r2SCAN run on TaAl3 [I4/mmm, no. 139], D0₂₂, equal biaxial tensile strain within the (100) plane, zero stress along the plane normal finished: distance between the Ta-Al neighbours that the load stretches most (at 0% biaxial strain) = 2.861 Å, distance between the Ta-Al neighbours that the load stretches most (at 0.8% biaxial strain) = 2.884 Å, distance between the Ta-Al neighbours that the load stretches most (at 2% biaxial strain) = 2.920 Å, distance between the Ta-Al neighbours that the load stretches most (at 4% biaxial strain) = 2.982 Å, distance between the Ta-Al neighbours that the load stretches most (at 6% biaxial strain) = 3.046 Å, distance between the Ta-Al neighbours that the load stretches most (at 8% biaxial strain) = 3.112 Å